First-principles data

| Formula | Space group | System | Method | Remark | Result |
|---|---|---|---|---|---|
| SiClI + I⁺ + 2e⁻ channel in the electron ionization of gas-phase SiClI2 | - | - | PBE0-D3(BJ)//ωB97X-D3(BJ) | not checked against measurements | Eth (thermochemical, 0 K) 12.07 eV |
| IrSi | Pnma, orthorhombic | hop of a host Si atom into an adjacent Si vacancy, 3.61 Å hop along (0.14, -0.5, -0.5) in fractional coordinates | r2SCAN + a wind-force scattering model | this method missed its lab check; the crystal distorts easily, so it may depend on the cell; may depend on the cell's size; its sign is often wrong in transition metals | electron-wind coefficient K = Z*_wind ρ for current along the jump (negative for a push along the electron flow) 277 μΩ·cm; electron-wind force coefficient K, Z_wind × ρ, b-axis current (minus sign means driven along the electron flow) 46 μΩ·cm; electron-wind coefficient K = Z*_wind ρ for current along c (negative for a push along the electron flow) 362 μΩ·cm |
| Si vacancy near the interface of HfO2/SiO2 on Si0.75Ge0.25(001) strained to Si | - | 7.3 Å into the Si0.75Ge0.25 from interface 1, the upper (001) face of Si0.75Ge0.25 against SiO2, at a site bonded to 2 Ge + 2 Si | DFT-HSE06 | one site in one model; this method missed its lab check | isotropic 29Si hyperfine parameter at the most spin-polarized atom in charge state +1 -292.6 MHz |
| InGaZnO4 with an amorphous structure | - | O atom (bonded to 3 Ga; 3.56 Å from the defect) at interstitial H (charge -1; as H on metal; nearest metals Zn at 1.6 Å, Zn at 1.7 Å, Ga at 2.5 Å, Ga at 2.8 Å and In at 3.5 Å) | DFT-r2SCAN | not checked against measurements; a learned potential made the glass; usually not the lowest form at this charge; includes a lasting rearrangement of the glass; without the cell's charged background, about 0.2 eV higher per unit of positive charge; with the core hole its sign may differ | O 1s binding energy shift in the initial-state approximation, relative to the O mean in the pristine film 0.09 eV; initial-state O 1s core-level binding energy shift relative to the same atom in the defect-free structure 0.00 eV |
| otherwise clean Si(001)-2×1, with one P atom in the nearest like top site that isn't bonded to the site | - | reaction SiH2* → SiH* + H* (decomposition of an adsorbed fragment; the group's H moves to a surface Si atom that is bonded to its site) bridging neighbouring atoms of two dimers in one row (Si and Si), 2.36 nm² cell | r2SCAN+rVV10 | a structure isn't fully relaxed | ZPE(final state) − ZPE(initial state) -0.03 eV |
| CHC adsorbate on Ru(0001) | - | - | rev-vdW-DF2 | this method missed its lab check | E_f (vs. CH4(g), H2(g)) 1.84 eV |
| In3Pd2 | P-3m1, trigonal | (0001) single crystal, transport along [11-20], fully diffuse surface scattering (p = 0) | r2SCAN + a Boltzmann size-effect model | not checked against measurements; its bulk resistivity comes from a calculation that missed its lab check | 295 K resistivity of a square nanowire, 5 nm × 5 nm cross-section 32.8 μΩ·cm; 295 K resistivity of a square nanowire, 10 nm × 10 nm cross-section 20.1 μΩ·cm; 295 K resistivity of a square nanowire, 20 nm × 20 nm cross-section 13.7 μΩ·cm |
| hydroxylated α-cristobalite SiO2(101) with 4.9 single silanols per nm² | - | reaction O-SiCl3* + NH3 → O-SiCl2(NH2)* + HCl (co-reactant's ligand exchange; following O-H* + SiCl4 → O-SiCl3* + HCl; the grafted Si is bonded to one O of the surface), 1.63 nm² surface cell | rev-vdW-DF2//r2SCAN+rVV10 | r2SCAN+rVV10 missed its lab check on barriers | Ea from the adsorbed state 0.62 eV; ΔE‡ measured from the infinitely separated reactants -0.08 eV; reverse barrier (from the adsorbed state) 0.58 eV; overall energy barrier including desorption (largest rise from any state to a later one) 0.74 eV |